Stillinger-Weber (force field) predicts that Cd4ZnS3Se2 (No. 160) (+1.6% biaxial strain in the (0001) plane) has an elastic strain energy of 5.290 meV atom⁻¹ and an avg. in-plane stress (+ = tension) of 2.091 GPa.

PET-OMat-S+D3(BJ) (machine-learned potential) gives YInGeSiO7 (P1) (+2% biaxial strain in the (001) plane) an elastic strain energy of 6.099 meV atom⁻¹ and an avg. in-plane stress (+ = tension) of 3.628 GPa.

PET-OMAD-S (machine-learned potential) predicts that ordered Si0.5Ge0.5C7 (No. 44) (-1.5% biaxial strain in the (001) plane) has an elastic strain energy of 7.584 meV atom⁻¹ and an avg. in-plane stress (+ = tension) of -11.84 GPa.

PET-MAD-S 1.6 (machine-learned potential) predicts that TiTaAl6 (No. 65) (+3% biaxial strain in the (001) plane) has an elastic strain energy of 23.86 meV atom⁻¹ and an avg. in-plane stress (+ = tension) of 7.672 GPa.

GGA-PBEsol predicts that CoZrN2Cl (No. 22) (+3.6% biaxial strain in the (001) plane, other dimensions held) (remark: doubtful) has an elastic strain energy of 24.94 meV atom⁻¹.

MACE-MPA-0 (machine-learned potential) gives HfMoSi (No. 62) (+1.12% shear strain between [100] and [010]) an elastic strain energy of 0.889 meV atom⁻¹ and a shear stress component of 1.542 GPa.

GGA-PBE gives a nanosheet of ordered In0.75Ga0.25Te (+1.5% biaxial strain in its plane) an elastic strain energy of 2.461 meV atom⁻¹ and an avg. in-plane σ2D (tension > 0) of 0.781 N/m.

PBEsol+D3(BJ) gives RbCaInP2 (No. 115) (-2.4% biaxial strain in the (001) plane) an elastic strain energy of 8.963 meV atom⁻¹ and an avg. in-plane stress (+ = tension) of -1.867 GPa.